Calculated properties

Compound	Symmetry	Case	Method	Atomic volume [Å³/atom]
Ra2SiS4	Pnma	-	r2SCAN	28.0
Sr2V5O9	P4/mmm	no spin	r2SCAN	10.7
tetragonal Fe3Ni4Al intermetallic	I4/mmm	-	r2SCAN	11.4
V16NSe15	Cm	-	r2SCAN	17.8
fergusonite lutetium niobate	C2/c	-	r2SCAN+rVV10	11.8
monoclinic iron aluminum silicide (Fe4Al3Si)	C2/m	-	r2SCAN	11.7
BeCdGe2As4	I-4	-	HSE06	22.4
orthorhombic Ag2SiSe3	Cmc21	-	r2SCAN+rVV10	24.2